With DFT-PBEsol, we obtain for the band of the N-H stretch of NH bonded to two Si (6 modes per cell) on (101̄0) surface of β-Si₃N₄ bearing 4.5 NH₂ and 4.5 NH per square nanometer (1.3 nm² cell) (remark: not checked against measurements) an IR intensity per cell with the field normal to the surface of 19 km/mol. With r²SCAN+rVV10, we obtain for the band of the Si-O stretch of O bonded to Hf and Si (mixed with the Hf-O stretch of O bonded to Hf and Si; one mode per cell) at the reacting site before the step O-HfCl3* + H2S → O-HfCl2(SH)* + HCl (earlier: HfCl4 binds at O-H and loses Cl as HCl) on α-cristobalite SiO2(101) with 4.9 single silanols per nm² (1.6 nm² cell) (remark: not checked against measurements) an IR intensity per cell with the field normal to the surface of 340 km/mol. With r²SCAN+rVV10, we obtain for the band of the wag of NH2 bonded to Si (mixed with the Si-N stretch of NH2 bonded to Si; 3 modes per cell) at the reacting site before the step N-H* + SiMe3(NMe2) → N-SiMe3* + HNMe2 on dimerized Si(100)-(2×1) slab with one Si–NH₂ and one Si–H bond per dimer (all Si–NH₂ on the same side of the row) (1.2 nm² cell) (remark: not checked against measurements; this method's intensities are noisy on Si and Ge, and weak ones by twofold or more; less sure, as it couples to atoms that were held) an IR intensity per cell with the field normal to the surface of 170 km/mol. Calculations on the band of the antisymmetric Ge-H stretch of GeH3 bonded to Ge (2 modes per cell) at the reacting site after the step GeH4(g) → GeH3* + H* (at two bonded surface atoms (bare Ge and bare Ge)) on H-terminated Ge(110) (apart from the reaction site) (1.4 nm² cell) with DFT-PBEsol (remark: not checked against measurements; the product may have lower forms) yield an IR intensity per cell with the field normal to the surface of 3.6 km/mol. Calculations on the band of the torsion of OH bonded to Mo (mixed with the bend of OH bonded to two Al; one mode per cell) at the reacting site after the step O-MoF5* + H2O → O-MoF4(OH)* + HF (earlier: MoF6 binds at O-H and loses F as HF) on (0001)-oriented α-Al₂O₃ with a hydroxylated surface (15.3 bridging OH sites/nm²) (1.4 nm² cell) with rev-vdW-DF2 (remark: not checked against measurements; the product may have lower forms; less sure, as it couples to atoms that were held) yield an IR intensity per cell with the field normal to the surface of 2.1 km/mol. With r²SCAN+rVV10, we obtain for the band of the in-plane vibration of H bonded to three Co (mixed with the up-and-down vibration of H bonded to three Co; the highest in wavenumber of 4 such; 6 modes per cell) on Co(0001), with a full layer of H in fcc hollows (0.8 nm² cell) (remark: not checked against measurements) an IR intensity per cell with the field normal to the surface of 0.0 km/mol. With DFT-PBEsol, we obtain for the band of the antisymmetric C-H stretch of CH3 bonded to Si (6 modes per cell) at the reacting site after the step O-H* + SiMe3(NMe2) → O-SiMe3* + HNMe2 on hydroxylated (1̄11) face of monoclinic-phase HfO₂ with singly coordinated OH at 2.3 nm⁻² and bridging OH at 2.3 nm⁻² (1.3 nm² cell) (remark: not checked against measurements; the product may have lower forms; rough, from few k-points) a total in-plane IR intensity per cell (both components added) of 25 km/mol. With DFT-PBEsol, we obtain for the band of the Si-H stretch of SiH3 bonded to Si (the higher in wavenumber of 2 such; one mode per cell) at the reacting site after the step Si2H6(g) → Si2H5* + H* (at the two atoms of one dimer (bare Si and bare Si)) on clean Si0.25Ge0.75(001)-2×1 (2.5 nm² cell) (remark: not checked against measurements; the product may have lower forms) an IR intensity per cell with the field normal to the surface of 8.1 km/mol.